Computed values

According to r²SCAN on HSE06 geometries, La on Hf's site next to Lu on Hf's site in monoclinic HfO2 (space group P21/c) (charge -1, spin 1/2, about C1 symmetry, nucleus: O with 1 O at 2.13 Å, 3 Hf at 2.19 to 2.21 Å and 1 Lu at 2.47 Å, 2.13 Å from the atom with the most spin) (remark: this charge is never the stable one; in a test radical the isotropic part was over 25% off the all-electron value) has a ¹⁷O hyperfine coupling (A_xx + A_yy + A_zz)/3 of -86.7 MHz and an anisotropic ¹⁷O hyperfine coupling constant b (A∥ = a + 2b) of -61.7 MHz.
According to DD-PBE0 on HSE06 geometries, Al on Zr's site next to Sc on Zr's site in monoclinic ZrO2 (space group P21/c) (charge -1, spin 1/2, about C1 symmetry, nucleus: O with 1 Al at 1.86 Å and 2 Zr at 2.04 to 2.16 Å, 2.66 Å from the atom with the most spin) (remark: this charge is never the stable one) has a ¹⁷O hyperfine coupling (A_xx + A_yy + A_zz)/3 of -6.49 MHz, an anisotropic ¹⁷O hyperfine coupling constant b (A∥ = a + 2b) of -6.00 MHz, a ¹⁷O quadrupole coupling constant of -0.97 MHz and a spin-up minus spin-down electron count in the atom's Voronoi cell of 0.033 electrons.
At the PBEsol on HSE06 geometries level, interstitial ruthenium in α-aluminum oxide (space group R-3c) (charge 0, spin 1, about S6 symmetry, nucleus: O with 4 Al at 1.86 to 2.13 Å and 1 Ru at 2.22 Å, 2.22 Å from the atom with the most spin, mean of 6 alike) (remark: the ground state is unsure) shows a ¹⁷O hyperfine coupling (A_xx + A_yy + A_zz)/3 of -37.7 MHz, an anisotropic ¹⁷O hyperfine coupling constant b (A∥ = a + 2b) of -6.05 MHz, a ¹⁷O quadrupole coupling constant of -1.33 MHz and a spin-up minus spin-down electron count in the atom's Voronoi cell of 0.075 electrons.